Computed values

compound; space group; case; method; remark; result
rhombohedral perovskite BiAlO₃; -; Cr atom occupying a Bi lattice site (Cr_Bi), sublattice concentration 1/8; HSE06; -; "theoretical widest gap near the Fermi level 3.804 eV; theoretical gap between filled and empty levels 3.804 eV; net spin moment of the cell 3 μB; largest spin moment on one atom 2.948 μB"
BaLaO; No. 129; Sr atom occupying a La lattice site (Sr_La), sublattice concentration 1/8; SevenNet-l3i5 (machine-learned potential); -; substitution energy 0.48 eV
Ta₂VC₂; No. 166; (112̄0) face, 4.6 Å slab; HSE06; -; theoretical band gap 0.00 eV
B2 cobalt monoaluminide; -; Ta atom occupying a Co lattice site (Ta_Co), sublattice concentration 1/16; r2SCAN+rVV10; doubtful; "density of states within about 0.4 eV of the Fermi level 0.393 states/eV per atom; spin polarisation near the Fermi level 43.57 %; net spin moment of the cell 5.871 μB; largest spin moment on one atom 0.837 μB"
Fe2CoPt2Ni3; P4mm; -; r2SCAN; -; "density of states within about 0.4 eV of the Fermi level 0.627 states/eV per atom; spin polarisation near the Fermi level -50.75 %; largest spin moment on one atom 3.304 μB"
Ti₄P₃; No. 220; -; vdW-DF-C09; -; density of states within about 0.4 eV of the Fermi level 0.700 states/eV per atom
Sc₃HfCu₂; No. 123; neutral vacancy on the Cu sublattice (V_Cu), vs. pure elements, 24 atoms/cell; r2SCAN; -; formation energy 1.27 eV
CdZn₂Te₃; No. 156; neutral vacancy on the Te sublattice (V_Te) (site 2 of 6), 36 atoms per supercell; r2SCAN+rVV10; -; "theoretical widest gap near the Fermi level 1.309 eV; theoretical gap between filled and empty levels 1.309 eV"
ScNi₄Cu; No. 216; neutral vacancy on the Sc sublattice (V_Sc), vs. pure elements, 24 atoms/cell; MS2; doubtful: it includes the strain energy of another functional's geometry; formation energy 5.33 eV
SrAl2As2; P63/mmc; -; MACE-MPA-0 (machine-learned potential); -; "shear modulus (Hill average) 39.70 GPa; Young's modulus (Hill average) 97.77 GPa; elastic constant C11 109.4 GPa; elastic constant C12 36.62 GPa; elastic constant C13 35.82 GPa; elastic constant C33 110.6 GPa"
ordered Ge₀.₅₆₂₅Si₀.₄₃₇₅; No. 160; neutral vacancy on the Ge sublattice (V_Ge) (site 1 of 9), 48-atom supercell, Ge-rich conditions; r2SCAN; doubtful; formation energy 2.74 eV
two-layer pseudowollastonite (CaSiO3); C2/c; Sn substituting for Si (site 1 of 2), 1 in 6; HSE06; -; "theoretical widest gap near the Fermi level 5.156 eV; theoretical gap between filled and empty levels 5.156 eV"
Ni₆Zn₂Ge; No. 189; (101̄0) face, 11.7 Å slab; HSE06; doubtful: it includes the strain energy of another functional's geometry; surface energy 1.78 J/m2
TaPtAl; No. 216; (110) face, 19.1 Å slab; r2SCAN; -; surface energy 2.61 J/m2
InGaB₂N₄; No. 121; -; DSH; -; "theoretical widest gap near the Fermi level 3.666 eV; theoretical gap between filled and empty levels 3.666 eV"
TiVC; No. 119; (100) face, 8.2 Å slab; PBEsol; -; work function 3.88 eV